| compound | case | functional | remark | result |
|---|---|---|---|---|
| the reaction CH2NH* → CH2N* + H* on Ru/Si-terminated CsCl-type RuSi(110) | - | RPBE//rev-vdW-DF2 | not checked against measurements | ΔE_rxn (species adsorbed separately) -0.20 eV |
| Mo (110), bare | reaction MoO2Cl2 → MoOCl2* + O* at a full inhibitor layer of 1-hexyne (bound by BuCCH → C6H9* + ½ H2; 5.9 per nm²), less one molecule per cell,, 1.54 nm² surface unit cell | optB88-vdW//r2SCAN+rVV10 | not checked against measurements; other bonds change too | ΔE_rxn (separated reactants → adsorbed products) -3.21 eV |
| Si₅₂N₅₆H₁₆ model of Si-rich a-SiN:H with 13% hydrogen content | reaction Si-N + HF → Si-F + H-N of one molecule with one Si-N bond, single representative site, d(Si–N) = 1.75 Å, attacked Si coordination: 1 H + 3 N, leaving N coordination: 3 Si, ∠Si–N–Si = 108° and 125° to the breaking bond | rev-vdW-DF2 on r2SCAN+rVV10 geometries | the same calculation in r2SCAN+rVV10 missed its lab check on reaction energies; the glass is a bond-switching model; the attacked bond doesn't fully break | reaction energy relative to the gas-phase molecule and the pristine glass (negative = exothermic) 0.34 eV |
| CHC(O)O(a) → CO₂(a) + CH(a) on the rhodium (111) surface | - | rev-vdW-DF2 | not checked against measurements | ΔE_rxn (species adsorbed separately) -0.69 eV |